DFT results

transfer of CH2CHCH from adsorbed Ni(CH2CHCH) to the Ni/Si-terminated NiSi(111) surface, leaving Ni* / rev-vdW-DF2 (remark: the saddle has no imaginary mode on a rigid slab) / length of the breaking Ni-C bond in the transition state 2.69 Å / net Bader charge of the adsorbate at the transition state -1.64 e / ΔZPE‡ (forward) -0.01 eV
reaction Ni(CH2CHCH2)(Cp)* → Ni(Cp)* + CH2CHCH2* on Ni-terminated δ-Ni2Si(100) (axes b < a < c) / rev-vdW-DF2 (remark: the saddle is mainly another motion than the bond's breaking) / length of the breaking Ni-C bond in the transition state 2.07 Å / modulus of the imaginary harmonic frequency of the transition structure on a rigid slab 60 1/cm / net Bader charge of the adsorbate at the transition state -0.52 e / ΔZPE‡ (forward) 0.00 eV
Ni(CH2CHCH2)2* + H* → Ni(CH2CHCH2)* + CH3CHCH2* on NiAl(110) (Al/Ni termination) / rev-vdW-DF2 / length of the breaking Ni-C bond in the transition state 2.34 Å / C-H bond length in the transition state (forming bond) 1.50 Å / modulus of the imaginary harmonic frequency of the transition structure on a rigid slab 821 1/cm / net Bader charge of the adsorbate at the transition state -0.86 e / ΔZPE‡ (forward) 0.00 eV
the reaction NiO(CH2CHCH2)* → NiO* + CH2CHCH2* on Ni(111) / rev-vdW-DF2 / length of the breaking Ni-C bond in the transition state 3.05 Å / modulus of the imaginary harmonic frequency of the transition structure on a rigid slab 50 1/cm / net Bader charge of the adsorbate at the transition state -0.80 e / ΔZPE‡ (forward) -0.01 eV